* aluminum antimonide (AlSb) (I-4m2, #119), (100) face, 16.3 Å film: rev-vdW-DF2 (remark: doubtful: it includes the strain energy of another functional's geometry) specific surface energy 0.61 J m⁻²
* Cl1 Fe1 P1 (Pmn21, #31): PBE (remark: doubtful) static εr 26.7
* Hf1 S4 V1 (P2/m, #10), isolated sheet, 2 layers: LDA work function Φ 5.99 eV
* CsAg3S2 (C2/m), (100) surface, 7.3 Å film: PBE+D4 E_vac − E_CBM 3.09 eV
* ordered Sc0.75Al0.25N (R-3m, #166), neutral aluminum vacancy defect (VAl), 32-atom cell: PBEsol (remark: doubtful: the moment doesn't fit the electron count, so bands are partly filled on this k-mesh) net spin magnetisation per cell 0.843 μB, largest local magnetic moment (spin contribution) 0.113 μB
* ordered Ga0.75Al0.25N (Pm, #6), neutral nitrogen vacancy defect (VN) (site 3 of 4), 32-atom cell, from the pure elements: MACE-MPA-0 (machine-learned potential) energy of formation 3.93 eV
* gadolinium oxyselenide (Gd2O2Se) (I4/mmm, #139), (101) face, 7.3 Å film: MACE-MPA-0 (machine-learned potential) specific surface energy 0.78 J m⁻²
* ordered Mg0.5Zn0.5O(11-20) surface (P3m1, #156), 4.9 Å film: PBEsol ionization potential (IP) 5.74 eV